r²SCAN gives the (100) surface of FePtNi2 [I4/mmm] (5.5 Å film) (remark: doubtful: it includes the strain energy of another functional's geometry) an E_surf of 2.4 J m⁻².